[PET-MAD-S 1.6 (machine-learned potential)] ScZr₂Zn₃ in #123: formation enthalpy = -0.36 eV/atom